Calculated properties

Compound  Space group  Case  Theory  Remark  Result
AgO6TaTe  P312  -  r²SCAN  -  magnetization M 0.00 Bohr magnetons per atom
Bi2Rh4SnTi  I4/mmm  -  r²SCAN  -  V/N 17.9 Å³ per atom
Ir2MnTa  P4/mmm  -  r²SCAN  -  V/N 15.0 Å³ per atom
AsGdO4  P4/nbm  -  a search for hops corrected in HSE06 (with a learned potential, which alone relaxed some or all structures)  -  HSE06-calculated migration energy E_m of H_i along the easiest route 1.09 eV
F16NbV7(100) surface  Immm  slab: large  the study of adsorption in HSE06 (starting from r²SCAN's structures)  -  H adsorption energy (HSE06) -0.32 eV
CN2Zn  P4_2/mmc  -  r²SCAN  -  ρ_calc 3.39 g/cm^3; crystal binding energy relative to isolated atoms 4.76 eV atom⁻¹
AlBNiO4  Pnma  -  r²SCAN+U  -  compression modulus 202 GPa
AsFe9Ge2  P6_3/mmc  -  r²SCAN  -  V/N 12.4 Å³ per atom
GeO6SbTl  P312  -  r²SCAN  -  V/N 11.9 Å³ per atom
Li11CuZr4Nb4Te8O48  P1  -  r²SCANh  -  theoretical energy gap including spin-orbit interaction 1.64 eV
Ca4Ga6O14  R3m  -  HSE  -  theoretical min. direct gap 4.48 eV; theoretical energy gap including spin-orbit interaction 4.45 eV; ρ_calc 3.55 g/cm^3; formation energy with respect to competing phases 26 meV per atom
ordered CdIn0.5Ga0.5GeN3  Pna2_1  -  r²SCAN  -  G 77 GPa; E 200 GPa
Hf3ZnC2Bi  C2/m  -  r²SCAN  -  ρ_calc 11.63 g/cm^3; crystal binding energy relative to isolated atoms 6.21 eV atom⁻¹; electronic density of states at the Fermi level N(E_F) 0.169 per eV per atom
InO6Sc3  Pcca  -  r²SCAN  -  compression modulus 179 GPa
Ga2N4SnZn  I-4  H in an interstitial position (H_i)  r²SCAN  may include the filling of a band  binding energy of a single interstitial H atom -1.44 eV
Si2Ta3W(101) surface  Fmm2  -  r²SCAN  -  surface formation energy 2.63 J/m²